Calculated properties

(110)-oriented fluorite-type PtSn2 surface (Fm-3m), 4.6 Å thick film by HSE12s+SOC (remark: doubtful) -> E_vac − EF 4.52 eV
Ca4PtAu, (101) film, about 12 Å thick ({111} on the underlying cubic axes), with Sr for the outermost Ca by r2SCAN -> E_vac − EF 2.47 eV
AlAsO4 (Cmmm), (100) surface, 9.0 Å film by vdW-DF-cx -> E_vac − EF 7.63 eV
(100)-oriented La8AgSn2 surface (C2/m), 9.4 Å thick film by PBEsol -> E_vac − EF 3.12 eV
(001)-oriented Hf4TaN4 surface (I4/m), 6.8 Å thick film by PBEsol -> E_vac − EF 3.12 eV
(100)-oriented Zr3CoGe2 surface (Pnma), 16.0 Å thick film by HSE06 -> E_vac − EF 4.06 eV
Ca4Sn2N (I41/amd), (001) surface, 7.2 Å film by PBEsol -> E_vac − EF 3.28 eV
WReS4 (Pmmn), nanosheet, 1-layer by r2SCAN+rVV10 -> E_vac − EF 4.49 eV
(100)-oriented ScNiC2 surface (P4/nmm), 6.7 Å thick film by SG4 -> E_vac − EF 3.72 eV
(100)-oriented HfPtPd2 surface (I4/mmm), 4.0 Å thick film by PBEsol -> E_vac − EF 4.52 eV
V2Ru3Ge2 (R3m), (11-20) surface, 8.3 Å film by r2SCAN -> E_vac − EF 4.53 eV
TbScGe, (001) film, about 8 Å thick, with Lu for the outermost Tb by SCAN+rVV10 -> E_vac − EF 2.75 eV